Calculated properties

DFT-PBE gives triclinic Bi4Sb4SeSTe10 in P1 (remark: doubtful: it includes the strain energy of another functional's geometry) an energy of mixing from Bi2Sb2SeTe5 and Bi2Sb2STe5 in the Cm structure of -0.359 meV/atom.